compound; case; theory; remark; atoms-in-molecules (AIM) charge of the reacting W atom at the transition state [e]; atoms-in-molecules (AIM) charge of the reacting C atom at the transition state [e]; atoms-in-molecules (AIM) charge of the reacting H atom at the transition state [e]
W(110) surface covered by half a monolayer of oxygen on triply coordinated sites in a (2×1) pattern; "reaction Ru(EtCp)2 → C14H17Ru* + H* (by C-H scission, on the surface's metal atoms; Ru(EtCp)2 = bis(ethylcyclopentadienyl)ruthenium) at a full inhibitor layer of aniline (bound by aniline → C6H6N* + ½ H2; 3.5 per nm²), 1.70 nm² surface unit cell"; r2SCAN+rVV10; "an unconfirmed saddle; the inhibitors move aside, over an unknown barrier"; 0.91; -0.35; -0.20